Calculated properties

According to r2SCAN, orthorhombic tantalum dihydride (TaH2) in Pnma has a density of 13.39 g/cm³ and a states at Fermi level of 0.26 per eV per atom. At the r2SCAN level, monoclinic MoCaBa3O7 in P21 shows a density of 5.45 g/cm³, an energy above competing phases of 123 meV/atom and a cohesive energy of 5.60 eV/atom. According to r²SCAN+rVV10, orthorhombic LiGe2N3 in Cmc21 has a density of 4.94 g/cm³, an energy above competing phases of 39 meV/atom and a cohesive energy of 4.49 eV/atom. At the r2SCAN level, hexagonal Hg2Mg in P6222 shows a density of 10.73 g/cm³, an energy above competing phases of 20 meV/atom, a cohesive energy of 1.01 eV/atom and a states at Fermi level of 0.33 per eV per atom. According to r²SCAN+rVV10, RbPt2Se3 in R-3m has a density of 7.52 g/cm³, an energy above competing phases of -42 meV/atom and a cohesive energy of 4.26 eV/atom. According to r2SCAN, orthorhombic magnesium carbodiimide (MgCN2) in F222 has a density of 2.05 g/cm³ and a cohesive energy of 5.37 eV/atom. According to r2SCAN, cubic PtRuSc2 in Fm-3m has a density of 9.54 g/cm³, an energy above competing phases of 16 meV/atom, a cohesive energy of 6.03 eV/atom and a states at Fermi level of 0.23 per eV per atom. According to r2SCAN, orthorhombic SnHf2O5 in Amm2 has a density of 8.19 g/cm³, an energy above competing phases of 122 meV/atom and a cohesive energy of 6.85 eV/atom.